Simulation summary

IrCuO4 in I4_1md, #109 by DFT-LDA → electronic density of states near the Fermi level (within about 0.4 eV) 0.589 states/eV per atom
W2TiMoS8 in P3m1, #156, Bi atom occupying a Mo lattice site, 1-in-4 replacement by rVV10 → electronic density of states near the Fermi level (within about 0.4 eV) 0.268 states/eV per atom
Y2Rh5As2 in P4/mmm, #123, Ag atom occupying a Rh lattice site (14-fold site), 1-in-20 replacement by vdW-DF-C09 → electronic density of states near the Fermi level (within about 0.4 eV) 0.475 states/eV per atom
Ba6NiCu in P-31c by r2SCAN+rVV10 → electronic density of states near the Fermi level (within about 0.4 eV) 0.928 states/eV per atom